Calculations on C2TiW (#194) with r2SCAN yield a mass per unit volume of 10.50 g cm⁻³, a cohesive energy of the solid of 7.57 eV atom⁻¹ and a Fermi-level density of states of 0.087 per eV per atom.
Calculations on B4BeMo (#187) with LDA yield a 1/α at 30.4 nm (TDDFT) of 18.2 nm, a 1/α at 58.4 nm (TDDFT) of 7.9 nm, a reflectivity at 30.4 nm (TDDFT) of 1.09 % and a reflectivity at 58.4 nm (TDDFT) of 31.2 %.
Calculations on ThTl2 (#74) with r2SCAN yield an average volume per atom of 28.6 Å³/atom.
With r2SCAN+rVV10, we obtain for Be2GeSe4 (I-4) a dimensionless Fröhlich parameter α (electrons) of 0.40, an E_b of the large electron polaron of 18.0 meV, a Fröhlich hole–LO-phonon coupling constant α of 0.48, a binding energy of the large hole polaron of 21.5 meV, an average LO phonon energy of 44 meV and a static dielectric constant used in the polaron calculation of 9.3.